Simulation summary

[TASK] Li2RbPSe3S (Cm, monoclinic): mh* (harmonic average over directions) = 1.341 m₀
[WC] Li4TeSeS4 (C2/m, monoclinic): mh* (harmonic average over directions) = 0.853 m₀
[rev-vdW-DF2] SnPtS2Se2 (Cm) (remark: doubtful: the gap is so narrow that the bands may be inverted): mh* (harmonic average over directions) = 0.430 m₀
[DFT (LDA)] potassium metagallate (P6_3/mmc, hexagonal) (remark: doubtful): mh* (harmonic average over directions) = 1.531 m₀
[DFT (PBEsol)] In3P2As (C2/m, monoclinic): mh* (harmonic average over directions) = 0.079 m₀, shear modulus (VRH average) = 28.97 GPa, modulus of elasticity (Hill average) = 74.20 GPa, Poisson's ratio (Hill) = 0.281, empirical Vickers hardness estimate = 4.375 GPa
[DFT (PBEsol)] K3Al2GaSb3H3 (Cm, monoclinic) (remark: doubtful): mh* (harmonic average over directions) = 0.240 m₀
[r²SCAN+D3(BJ)] Ga2AlP2As (P3m1, trigonal): mh* (harmonic average over directions) = 0.249 m₀
[optB86b-vdW] Cs2NaTa3O9 (P-3m1, trigonal) (remark: doubtful): mh* (harmonic average over directions) = 1.493 m₀
[WC] AgAlGeSe3S (P1) (remark: doubtful): mh* (harmonic average over directions) = 0.325 m₀
[revTPSS] SrCa5S2Se4 (C2/m, monoclinic): mh* (harmonic average over directions) = 0.470 m₀
[mBEEF] In2AlAs2Sb (I-4m2, tetragonal): mh* (harmonic average over directions) = 0.083 m₀
[DFT (LDA)] MgIn2Te4 (P-42m): mh* (harmonic average over directions) = 0.286 m₀